DFT results

GGA-PBEsol run on Cd2BaP2 (I4/mmm) finished: lowest zone-center optical phonon frequency (negative if imaginary) = 52.63 1/cm
MACE-MPA-0 (machine-learned potential) run on WCu2 (P6/mmm), cell parameters taken from TiCu2 finished: lowest zone-center optical phonon frequency (negative if imaginary) = 105.6 1/cm
PET-OMat-S (machine-learned potential) run on Al2BP2As (I-4m2) finished: lowest zone-center optical phonon frequency (negative if imaginary) = 99.17 1/cm
r²SCAN run on ScAsSe3 (P2_1/m) finished: lowest zone-center optical phonon frequency (negative if imaginary) = 30.47 1/cm
GGA-PBEsol run on Sr2TiSnO6 (I4/m) finished: lowest zone-center optical phonon frequency (negative if imaginary) = -38.09 1/cm
r²SCAN run on PtNi (R-3m), ε_biax = +0.5% in the (11-20) plane finished: lowest zone-center optical phonon frequency (negative if imaginary) = 127.0 1/cm
r²SCAN run on ZnPb2S3 (Immm) finished: lowest zone-center optical phonon frequency (negative if imaginary) = -128.8 1/cm
GGA-PBEsol run on La2Ag2O5 (C2/m), ε_biax = -1.5% in the (100) plane finished: lowest zone-center optical phonon frequency (negative if imaginary) = 66.75 1/cm
PET-OMAD-S (machine-learned potential) run on LiZrRuSb (F-43m) finished: lowest zone-center optical phonon frequency (negative if imaginary) = 166.0 1/cm, directionally averaged lattice thermal conductivity κ_L at 300 K = 11.32 W/m·K, lattice thermal conductivity (κ_xx + κ_yy + κ_zz)/3 at 300 K with one isotope per element = 12.01 W/m·K
MACE-MPA-0 (machine-learned potential) run on LuZr3N4 (Cmmm) finished: lowest zone-center optical phonon frequency (negative if imaginary) = 123.6 1/cm
HSE06+D3 run on Al4Te3SeAt4 (P1), under 0.5 GPa pressure finished: lowest zone-center optical phonon frequency (negative if imaginary) = 22.24 1/cm
r²SCAN run on Ba3HfSn2O9 (P-3m1) finished: lowest zone-center optical phonon frequency (negative if imaginary) = 98.87 1/cm, directionally averaged lattice thermal conductivity κ_L at 300 K = 7.659 W/m·K, κ_L (⊥ c, 300 K) = 7.753 W/m·K, c-axis phonon thermal conductivity κ_ph at T = 300 K = 7.472 W/m·K, lattice thermal conductivity (κ_xx + κ_yy + κ_zz)/3 at 300 K with one isotope per element = 7.710 W/m·K
PET-OMat-S (machine-learned potential) run on Ba2Ag3P (Pmm2) finished: lowest zone-center optical phonon frequency (negative if imaginary) = 50.04 1/cm
HSE run on MgY2Ir2 (Immm), at 1.5 GPa finished: lowest zone-center optical phonon frequency (negative if imaginary) = 97.80 1/cm
rVV10 run on Ga2Se2Te (R-3m), +0.5% biaxial strain in the (0001) plane finished: lowest zone-center optical phonon frequency (negative if imaginary) = -50.31 1/cm
r²SCAN run on LaFe2Ge2 (I4/mmm), uniaxial strain ε = +0.8% along [100] finished: lowest zone-center optical phonon frequency (negative if imaginary) = 107.6 1/cm
GGA-PBEsol run on RbRaF6 (Pm-3), uniaxial strain ε = +1% along [001] finished: lowest zone-center optical phonon frequency (negative if imaginary) = 66.20 1/cm
rev-vdW-DF2 run on N (P6_3/mmc), under 0.5 GPa pressure finished: lowest zone-center optical phonon frequency (negative if imaginary) = -54.27 1/cm
r²SCAN run on ZnSc2GeN4 (I-4), cell parameters taken from ZnSc2SnN4 finished: lowest zone-center optical phonon frequency (negative if imaginary) = 159.8 1/cm
PET-MAD-S 1.6 (machine-learned potential) run on Be2Hg2STe3 (Pmm2) finished: lowest zone-center optical phonon frequency (negative if imaginary) = 14.88 1/cm
GGA-PBEsol run on Th2N2Se (P-3m1) finished: lowest zone-center optical phonon frequency (negative if imaginary) = 99.72 1/cm, average electronic part of the relative permittivity = 8.341, zero-frequency electronic refractive index (directional average) = 2.888
r²SCAN run on Y3PdZn2 (P4/mmm) finished: lowest zone-center optical phonon frequency (negative if imaginary) = 71.71 1/cm
HSE run on KBiSn2O6 (P4mm) finished: lowest zone-center optical phonon frequency (negative if imaginary) = -43.73 1/cm
PET-OMAD-S (machine-learned potential) run on ZnScAlSe3Te (P1) finished: lowest zone-center optical phonon frequency (negative if imaginary) = 55.58 1/cm